Compound & Space group & System & Method & Remark & Result \\
\hline
gas-phase reaction Ge(OSiMe3)4 → Ge(OSiMe3)3 + OSiMe3 & - & - & a collision-limit estimate on ωB97M-V//PBE0-D3(BJ) & not checked against measurements & log10 of the upper limit to the high-pressure-limit rate constant (s⁻¹) at 200 °C -30.9; log10 of the upper limit to the high-pressure-limit rate constant (s⁻¹) at 300 °C -21.9; log10 of the upper limit to the high-pressure-limit rate constant (s⁻¹) at 400 °C -15.5 \\
RhAl & Pm-3m & H migration by the interstitial mechanism, no tunneling, under 1 bar of H2, as if the solution stayed dilute and no compound formed & RPBE + harmonic transition-state theory on rescaled r2SCAN geometries and vibrations & not checked against measurements & base-10 logarithm of the permeability in atoms per meter per second at 100 °C -4.6; base-10 logarithm of the permeability in atoms per meter per second at 400 °C 6.2; base-10 logarithm of the permeability in atoms per meter per second at 800 °C 11.2 \\
polar o-phase of HfO$_{2}$ (space group Pca2_1) doped with Ta at 12.5% of cation sites and charge-balanced by vacancies on 3.12% of cation sites & - & no applied stress, one SQS realization with cell contents Hf$_{27}$Ta$_{4}$O$_{64}$ & DFT (r2SCAN) & not checked against measurements & tr(ε$_{∞}$)/3 4.81 \\
trilayer with WS$_{2}$ outer layers, a MoS$_{2}$ middle layer and an AbA BaB AbA arrangement & - & stacking written from the bottom layer up, anion sites capitalized, lattice mismatch fully accommodated by strain & HSE06-D3(BJ) on r2SCAN+rVV10 geometries & not checked against measurements & electrostatic potential difference (vacuum above minus vacuum below) 0.0 mV; 2D sheet polarization normal to the plane (positive toward the top) 0.000 pC/m \\
substitutional Ni at a lattice site 0.7 Å below the stepped Rh(211) surface & - & - & BEEF-vdW on rescaled rev-vdW-DF2 geometries & the same calculation in rev-vdW-DF2 missed its lab check on pure metals & substitution energy relative to bulk Rh and ferromagnetic bulk Ni 0.05 eV; ΔE$_{seg}$ (this site minus the equivalent site at 4.5 Å depth) -0.16 eV \\
decomposition of surface-bound CH$_{2}$NH to CHNH* and H* on Ru/Si-terminated CsCl-type RuSi (110) & - & - & harmonic transition-state theory on RPBE//rev-vdW-DF2 & - & lg(k$_{fwd}$/s⁻¹) at 200 °C 6.5; lg(k$_{fwd}$/s⁻¹) at 300 °C 7.7; lg(k$_{fwd}$/s⁻¹) at 400 °C 8.5; log10 of the site-normalized backward rate constant in s⁻¹ at unit coverages, 300 °C 6.6; log10 of the fraction of gas-phase collisions with the surface that lead to reaction at 300 °C -7.6 \\
gaseous GaMe(hfac)⁻ & - & triplet, anion of: (hexafluoroacetylacetonato)(methyl)gallium & PBE0-D3(BJ)//ωB97X-D3(BJ) & the singlet is spin-contaminated, so the true gap is probably about twice this; a ground state's spin is unsure & triplet-to-singlet electronic energy change 0.03 eV \\
the reaction Ti(CH3)* + H* → Ti* + CH4* on Si-terminated C49-TiSi2(021) (axes a < c < b) & - & - & harmonic transition-state theory on rev-vdW-DF2 & this method missed its lab check on barriers; the saddle is only one stage's, and another may be higher; DFT didn't follow the whole path & log10(k$_{f}$/s⁻¹) at 200 °C, per site at unit coverages 4.2; log10(k$_{f}$/s⁻¹) at 300 °C, per site at unit coverages 6.0; log10(k$_{f}$/s⁻¹) at 400 °C, per site at unit coverages 7.2; log10 of the site-normalized backward rate constant in s⁻¹ at unit coverages, 300 °C 5.8 \\
SrTiO$_{3}$ with the perovskite structure & - & Cc phase, epitaxially strained in the (111) plane to match BaSnO$_{3}$ & HSE06 on r2SCAN+rVV10 geometries & not checked against measurements & computed E$_{gap}$ 4.0 eV \\
Ge–Ge oxidation by H$_{2}$O$_{2}$(aq) in the Ge(GeH$_{3}$)$_{2}$F-GeH$_{3}$ cluster model of Ge & - & with 3 extra water molecules treated explicitly, 1 mol L⁻¹ etchant, oxidation via a multistep mechanism & PBE0-D3(BJ)/SMD//B3LYP-D4 & this method missed its lab check & relative Gibbs energy of the pre-reactive complex (25 °C, separated reactants as zero) 25.8 kJ mol⁻¹; Gibbs free energy of the intermediate (adduct) relative to the separated reactants at 25 °C 73.6 kJ mol⁻¹; ΔG(TS2) vs. separated reactants (Ge–O forming, Ge–Ge and O–O breaking, 25 °C) 123.4 kJ mol⁻¹; Gibbs free energy of the product complex relative to the separated reactants at 25 °C -332.9 kJ mol⁻¹ \\
the aqueous conversion of [Zn(NO3)(OH)(H2O)3] (distorted octahedral, singlet, ligand bound by 2 O) to [Zn(NO3)(OH)(H2O)2] (tetrahedral, singlet, ligand bound by 1 O) & - & balanced by liquid water; ligand, in any protonation state: nitrate & ωB97M-V/SMD//B3LYP-D4 with no outer waters & not checked against measurements & standard free energy change ΔG° at 25 °C -4.6 kJ mol⁻¹ \\
gas-phase ion-pair formation e⁻ + TaCl4(SMe) → TaCl3(SMe)⁺ + Cl⁻ + e⁻ & - & - & PBE0-D3(BJ)//ωB97X-D3(BJ) & not checked against measurements & 0 K thermochemical threshold energy 7.01 eV \\